Calculated properties

- CuGaOSe (space group P3m1): GGA-PBE N(E) within ~0.2 eV of E_F 0.401 states/eV per atom